- tetragonal MnMgS₂ [P4̄m2]: GGA-PBE (remark: doubtful) harmonic average of the effective mass of holes over crystal directions 1.766 mₑ
- trigonal AlBP₂ [P3m1], (0001) biaxial strain, ε = +2%: GGA-PBEsol harmonic average of the effective mass of holes over crystal directions 0.426 mₑ, strain energy Es 8.814 meV atom⁻¹, average of the two in-plane principal stresses (tension taken as positive) 4.368 GPa
- orthorhombic Al₄GaP₅ [Imm2]: DFT-LDA harmonic average of the effective mass of holes over crystal directions 0.310 mₑ
- tetragonal ZnSnO₂ [P4mm]: optB88-vdW (remark: doubtful) harmonic average of the effective mass of holes over crystal directions 1.119 mₑ
- trigonal AlScP₂ [P3m1]: GGA-PBEsol harmonic average of the effective mass of holes over crystal directions 2.279 mₑ, G_Hill 14.82 GPa, E_Hill 41.66 GPa, elastic stiffness c11 101.6 GPa, elastic stiffness c12 55.41 GPa
- GeSi7 [I-42m]: GGA-PBEsol harmonic average of the effective mass of holes over crystal directions 0.201 mₑ
- cubic HfZrSrBaO₆ [F4̄3m]: LAK (remark: doubtful) harmonic average of the effective mass of holes over crystal directions 1.304 mₑ
- zincblende AlP [F4̄3m], (001) biaxial strain, ε = +1.6%: r²SCAN harmonic average of the effective mass of holes over crystal directions 0.385 mₑ, strain energy Es 4.442 meV atom⁻¹, average of the two in-plane principal stresses (tension taken as positive) 2.140 GPa
- HfTiGe2O8 [Cm]: GGA-PBE (remark: doubtful) harmonic average of the effective mass of holes over crystal directions 6.622 mₑ
- trigonal GaInCu₂O₄ [P3̄m1]: GGA-PBEsol (remark: doubtful: the gap is so narrow that the bands may be inverted) harmonic average of the effective mass of holes over crystal directions 3.115 mₑ
- orthorhombic PbSnSeTe [Pmn2₁], P = 3 GPa: GGA-PBE (remark: doubtful: the gap is so narrow that the bands may be inverted) harmonic average of the effective mass of holes over crystal directions 0.205 mₑ
- trigonal Zn₂SeTe [P3m1], (101̄0) biaxial strain, ε = -2%: GGA-PBE harmonic average of the effective mass of holes over crystal directions 0.210 mₑ, strain energy Es 6.540 meV atom⁻¹, average of the two in-plane principal stresses (tension taken as positive) -1.927 GPa